Computed values

r2SCAN+rVV10 run on In3AlSb4 [P-43m], (210) surface, ending in Sb over 2 In and, on the other side, ending in Sb over InAl finished: average surface energy = 0.73 J/m², mean surface stress (fxx + fyy)/2 (tension positive) = 1.0 N/m
r2SCAN run on SrMn7O12 [Im-3], (110) surface, ending in 2 O over O and, on the other side, ending in 2 O over Mn4O2 finished: average surface energy = 1.18 J/m², mean surface stress (fxx + fyy)/2 (tension positive) = 3.0 N/m
r2SCAN run on AlCr2Se4 [Fd-3m], (100) facet, top layer Cr2Se4, then Al and, on the other side, top layer Al, then Cr2Se4 finished: average surface energy = 0.62 J/m², mean surface stress (fxx + fyy)/2 (tension positive) = 1.7 N/m
r2SCAN run on perovskite SrIrO3 [Pnma], (010) surface, ending in O over Ir and, on the other side, ending in SrO over O finished: average surface energy = 1.28 J/m², mean surface stress (fxx + fyy)/2 (tension positive) = 5.7 N/m